Calculated properties

rev-vdW-DF2 predicts that the reaction AlI3* → AlI2* + I* on Al/Rh-terminated RhAl(110) precovered with 15.8 Rh per nm² (1.01 nm² cell) (remark: the surface itself rearranges) has a Al-I distance in the transition state (breaking bond) of 4.05 Å, a magnitude of the transition state's imaginary frequency (rigid slab) of 37 cm-1, a net Bader charge on the adsorbate in the transition state of 1.12 e and a zero-point correction to the forward barrier of -0.01 eV.